Formula; Symmetry; Theory; Splitting of the top two valence bands [eV]
BeK2Se4Sn; #82; r²SCAN+rVV10; 0.65
C32H40N2O4; P1; r²SCAN+rVV10; 0.22
K3O3PS; #11; r2SCAN; 0.00
ordered SrZr0.5Ti0.5O3; #87; r2SCAN; 0.00
GaSe3Si; #162; r²SCAN+rVV10; 0.03
Ca2LiScTe4; #10; r²SCAN+rVV10; 0.00
SrMgAsH; P4/nmm; r2SCAN; 0.04
NaIBr3; P-1; r²SCAN+rVV10; 0.17
matlockite-type praseodymium oxychloride; -; r2SCAN; 0.00
Ba3CeHf2O9; #164; r2SCAN; 0.00
Cs2TiO(P2O7); Pnma; r2SCAN; 0.00
LuAlCO; P63mc; r2SCAN; 0.00